Calculated properties

Calculations on monoclinic Mo2NbZrSiGe [Pm] (1/1 superlattice) with r2SCAN meta-GGA yield an average distance between Si and its 9 nearest neighbours of 2.664 Å and an average distance between Ge and its 9 nearest neighbours of 2.700 Å.
Calculations on Ti2Pd2SiGe [P21/m] (2 + 2 superlattice) with r2SCAN meta-GGA yield an average distance between Si and its 9 nearest neighbours of 2.579 Å and an average distance between Ge and its 9 nearest neighbours of 2.622 Å.